Calculated properties

compound; space group; case; method; remark; result
GeSi2(110) surface; I41/amd, No. 141; H-terminated 6.9 Å slab; DFT-r2SCAN; -; electron affinity χ 3.4 eV
AuCoF6; -; atomically thin sheet; BEEF-vdW; -; electron affinity χ 7.8 eV
IrIn3; Pnma; (110) surface, 5.5 Å film; vdW-DF-C09; -; DOS within ~0.2 eV of EF 0.443 states/eV per atom
LuScS2Br2; Pmm2, No. 25; -; rVV10; -; incompressibility 29 GPa
MgPb2S3(11-20) surface; P-3m1, No. 164; film thickness 12.0 Å; DFT-HSE06; doubtful: the cells may differ in a second way, such as a distortion that only some of them made, so their differences needn't come from the stated change; electron affinity χ 3.1 eV
Zr3TiTe8; C2/m; -; SOGGA; -; DOS within ~0.4 eV of EF 0.389 states/eV per atom
AuCu5Sn6; R-3; (11-20) surface, 10.8 Å film; DFT-r2SCAN; -; surface energy 0.8 J/m^2
Nb2CoSi2; C2/m, No. 12; substitutional Pt on the Co site (Pt_Co), substituted fraction x = 1/6; DFT-PBEsol; -; DOS within ~0.4 eV of EF 0.539 states/eV per atom
ZrSn3S5Se3; P3m1, No. 156; -; LC-ωPBE; -; "calculated largest energy gap near the Fermi level 6.433 eV; calculated electronic gap between occupied and empty levels 6.433 eV"
MgH2OCl2; Pnma, No. 62; -; DFT-r2SCAN; -; "calculated largest energy gap near the Fermi level 6.331 eV; calculated electronic gap between occupied and empty levels 6.331 eV"
vanadyl molybdate; P4/n, No. 85; substitutional Cr on the vanadium site (Cr_V), substituted fraction x = 1/4; rVV10; -; "DOS within ~0.4 eV of EF 0.205 states/eV per atom; spin polarisation near the Fermi level 59.90 %; net spin magnetization integrated over the cell 4.906 Bohr magnetons; maximum local spin moment 1.415 Bohr magnetons"
Mg2Pb3S3Se2; Cm, No. 8; neutral Pb vacancy defect (Vac_Pb) (site 1 of 3), 30-atom supercell, elemental reference states; DFT-PBEsol; -; defect formation enthalpy ΔHf 2.1 eV